Computed values

ZnSc2S4 thiospinel by Boltzmann equation in r²SCAN => average κ_L at room temperature (BTE, r2SCAN) 9.04 W m⁻¹ K⁻¹, r2SCAN κ_ph at room temperature for a crystallite size of 50 nm 3.4 W m⁻¹ K⁻¹